Computed values

| Crystal | Case | Method | Remark | Quadrupole coupling C_Q of ⁷¹Ga [MHz] | Field-gradient asymmetry η |
|---|---|---|---|---|---|
| a-InGaZnO4 at a low density of 5.53 g/cm³ | Ga atom (bonded to 4 O; to 5 O without the defect; 2.44 Å from the defect) at interstitial H (charge -1; as a hydroxyl; nearest metals Ga at 2.3 Å, Ga at 2.4 Å, Ga at 3.0 Å, Ga at 3.0 Å and Ga at 3.1 Å) | DFT-r2SCAN | such values missed their lab check; a learned potential made the glass; metals trap two of the electrons, and in HSE06 such forms are almost never as stable as charge +1; includes a lasting rearrangement of the glass; the sign means little, as η is near 1 | 24.7 | 0.90 |